Computed values

[r²SCAN] Ca2Nb2O7 (Fd-3m), (211) surface: specific surface energy = 1.7 J/m^2